compound; symmetry; functional; result
rhombohedral Mn3VCl8; No. 166; r²SCAN+U+rVV10; energy separation to the next valence band of the same spin 0.01 eV
Tl2ScSbTe4; P2/m; r²SCAN+rVV10; "number of electrons in occupied 6s states per Tl atom 1.9; occupied Tl 6s band center relative to the valence band maximum -5.58 eV; number of electrons in occupied 6p states per Tl atom 1.1; number of electrons in occupied 3d states per Sc atom 1.6; occupied Sc 3d band center relative to the valence band maximum -2.60 eV; number of electrons in occupied 5s states per Sb atom 1.9"
rhombohedral KCo2CrCl8; No. 148; r²SCAN+U+rVV10; formation energy per atom -1.3 eV per atom
orthorhombic HAsO2 (metaarsenious acid); No. 33; r²SCAN+rVV10; calculated band gap 4.1 eV
orthorhombic Fe3RhPd4; No. 51; r²SCAN; atomic volume 14 Å³ per atom
trigonal Sr4FeRh2O9; No. 150; r²SCAN+U; CBM effective mass 2.10 mₑ
orthorhombic Y3Pt3InSn2; No. 38; r²SCAN; "number of electrons in occupied 4d states per Y atom 2.1; occupied Y 4d band center relative to the Fermi level -2.70 eV; number of electrons in occupied 5d states per Pt atom 9.0; occupied Pt 5d band center relative to the Fermi level -3.59 eV; number of electrons in occupied 5s states per In atom 1.1; occupied In 5s band center relative to the Fermi level -6.08 eV"
tetragonal Mg5IrPd4; No. 123; r²SCAN; "Im ε_inter at ħω = 3 eV 7.8; Im ε_inter at ħω = 5 eV 4.6"